Within DD-RSH-CAM, Cl on the O site (Cl(O)) in barium dititanate [Pnma, orthorhombic] (4c site (0.1, 0.25, 0.92)) (remark: further charges may be stable) is found to have a trap depth Ec − Et (+/0) of 1.41 eV.
filled skutterudite LaOs4P12 was studied in DFT-r2SCAN, where its main component Vzz of the EFG tensor at Os equals 17.6 ×10²¹ V/m², its EFG asymmetry parameter η at the Os site equals 0.00, its Os quadrupolar coupling magnitude equals 366 MHz and its highest nuclear quadrupole resonance frequency of osmium equals 183 MHz.
Within DFT-r2SCAN, copper germanium sulfide [Imm2, orthorhombic] is found to have a √⟨u_a²⟩ of Cu at 298 K of 0.117 angstrom, a root-mean-square displacement of copper atoms along b at 298 K of 0.117 angstrom, an rms thermal displacement of Cu atoms parallel to c at 298 K of 0.120 angstrom, a √⟨u_a²⟩ of Ge at 298 K of 0.086 angstrom, a root-mean-square displacement of germanium atoms along b at 298 K of 0.083 angstrom and an rms thermal displacement of Ge atoms parallel to c at 298 K of 0.088 angstrom.
Co3IrTe8 [C2/m, monoclinic] was studied in r2SCAN+rVV10, where its main component Vzz of the EFG tensor at Ir equals 2.76 ×10²¹ V/m², its EFG asymmetry parameter η at the Ir site equals 0.11, its Ir quadrupolar coupling magnitude equals 54.5 MHz and its highest nuclear quadrupole resonance frequency of iridium equals 27.3 MHz.
197Au Mössbauer spectroscopy of MoAuAl2 [P4/mmm, tetragonal] was studied in DFT-r2SCAN, where its ΔEQ(Au) equals 3.96 mm/s, its main component Vzz of the EFG tensor at Au equals 37.4 ×10²¹ V/m² and its EFG asymmetry parameter η at the Au site equals 0.00.
YAu2Al5 [Immm] was studied in DFT-r2SCAN, where its main component Vzz of the EFG tensor at Au equals -4.52 ×10²¹ V/m², its EFG asymmetry parameter η at the Au site equals 0.50, its Au quadrupolar coupling magnitude equals 59.8 MHz and its highest nuclear quadrupole resonance frequency of gold equals 31.2 MHz.
Within r2SCAN + spin-orbit coupling, Hf2VPt [P4/mmm, tetragonal] is found to have an orbital moment per Hf atom (M ∥ c) of -0.024 μB, an orbital moment per V atom (M ∥ c) of -0.111 μB, an orbital moment of Hf for a-axis magnetisation of -0.034 μB and an orbital moment of V for a-axis magnetisation of -0.098 μB.
La6CoAu2 [P21/c, monoclinic] was studied in DFT-r2SCAN, where its Au quadrupolar coupling magnitude equals 153 MHz and its highest nuclear quadrupole resonance frequency of gold equals 85.1 MHz.